Crystal & System & Functional & q$_{Bader}$(O) averaged over 2 atoms 3.4 Å from the defect center [e] & q$_{Bader}$(O) averaged over 2 atoms 3.5 Å from the defect center [e] & q$_{Bader}$(O) for one atom 3.9 Å from the defect center (lower of 2 distinct values at this distance) [e] & Bader charge on a single O atom at 3.9 Å from the defect centre, the higher of 2 distinct values there [e] & q$_{Bader}$(Hf) for one atom 4.0 Å from the defect center [e] \\
\hline
m-HfO$_2$ & (S$_{O}$–Ca$_{Hf}$) defect complex, defect charge -2, O site with CN = 3, host d(O–Hf) = 2.04–2.14 Å & r2SCAN meta-GGA & -1.35 & -1.35 & -1.35 & -1.29 & 2.62 \\